DFT results

crystal  case  functional  remark  result
carbon on Si sites in the tetragonal MoSi2(110) / Ti-terminated TiN(111) coincidence interface  0.71 nm² of interface per solute atom, surface cell ratio 4:9, relative rotation 0.1°, residual TiN strain 0.9% / 0.6%  r2SCAN  not checked against measurements; an idealized interface, with no sites tried inside the TiN; the conductor would break within itself first  E_FS^seg, bulk MoSi2 substitutional site to MoSi2 fracture surface (negative if bound) -1.60 eV
Si substituting for Mo at the coincidence interface of tetragonal MoSi2(110) with Ti(0001)  1 antisite/0.71 nm², supercell matching 4:9 surface cells, rotation θ = 0.1°, ε(Ti) = 2.8%, 2.5%  r2SCAN  not checked against measurements; an idealized interface, with no sites tried inside the Ti; a lower, rearranged form isn't counted; the conductor would break within itself first  free-surface segregation energy from a substitutional site in bulk MoSi2 (negative if bound) (antisite atom on the Ti fracture surface) -4.69 eV